Calculated properties

Q: What does binary-encounter-Bethe (BEB) theory on Hartree-Fock orbitals with an ωB97M-V threshold give for gaseous SiMeF (name: fluoro(methyl)silicon) (remark: not checked against measurements)?
A: The total electron-impact ionization cross section at 10 eV is 0.198 Å², the total electron-impact ionization cross section at 12 eV is 0.628 Å², the total electron-impact ionization cross section at 15 eV is 1.19 Å², the total electron-impact ionization cross section at 20 eV is 2.62 Å², the total electron-impact ionization cross section at 30 eV is 4.82 Å² and the total electron-impact ionization cross section at 50 eV is 6.58 Å².

Task: estimate the optB88-vdW//rev-vdW-DF2 result for CHCCHCHCHC dissociation into CHCCH and CHCHC on the Si-terminated (011) surface of IrSi (lattice axes b < a < c) (remark: the same calculation in rev-vdW-DF2 missed its lab check).
Answer: activation barrier from the adsorbed reactant 1.32 eV

Q: What does DFT (LDA) give for (Ga, Ta) co-doped rutile TiO2 with 2 Ga and 2 Ta on Ti sites in 8 formula units (lowest-energy configuration found, zero stress, space group Imm2, ideal rutile axes a ≤ b) (remark: not checked against measurements)?
A: The lattice constant a is 4.591 Å, the lattice constant b is 4.591 Å, the lattice constant c is 2.958 Å, the volume per formula unit is 31.17 Å³ and the largest deviation of a cell angle from 90° is 0.3 degrees.

Q: What does CCSD(T)//ωB97X-D3(BJ) give for cleavage of the AlH–SiH3 bond in gas-phase AlH(SiH3) (remark: not checked against measurements)?
A: The bond dissociation energy at 0 K is 1.50 eV.

Task: estimate the r2SCAN+rVV10 result for the reaction Ru(EtCp)(dmpd) → Ru(EtCp)* + dmpd* (Ru(EtCp)(dmpd) = (2,4-dimethylpentadienyl)(ethylcyclopentadienyl)ruthenium) on amorphous Ta2O5 film surface with an areal OH density of 4.7/nm² (1.27 nm² supercell) (remark: one patch of a glass that a learned potential made; the slab has a lower form).
Answer: length of the new Ru-O bond in the product 2.36 Å and length of the new C-Ta bond in the product 2.32 Å

Task: estimate the B3LYP-D4/C-PCM result for the second transition state in the aqueous cleavage of the Ge-Ge bond of Ge(GeH3)(SiH3)(OH)-GeH3 (a cluster model of SiGe) by F⁻ (3 further explicit waters, etchant at 1 mol/L, direct path with no adduct; at this point: H transfer).
Answer: Ge-Ge distance (bond to the leaving group) 4.121 Å and magnitude of the imaginary frequency 1394 cm-1

Task: estimate the optB88-vdW//rev-vdW-DF2 result for the ligand-loss step Al(CH3CH(CH2)CH3)3Cl(ad) → Al(CH3CH(CH2)CH3)2Cl(ad) + CH3CH(CH2)CH3(ad) on the Al/Rh-terminated RhAl(110) slab (remark: the same calculation in rev-vdW-DF2 missed its lab check).
Answer: activation barrier from the adsorbed reactant 0.31 eV

Q: What does HSE06 on r2SCAN geometries give for an O atom (bonded to 2 In and 1 Ga; 2.83 Å from the defect) at an O vacancy holding one H (charge +1; as H on metal; the missing O was bonded to 2 In and 1 Ga; nearest metals Ga at 2.0 Å, In at 2.4 Å, In at 2.7 Å, In at 3.1 Å and In at 3.3 Å) in amorphous indium gallium zinc oxide with an atomic ratio of In:Ga:Zn = 10:1:1 (remark: such values missed their lab check; a learned potential made the glass)?
A: The quadrupole coupling C_Q of ¹⁷O is 4.54 MHz.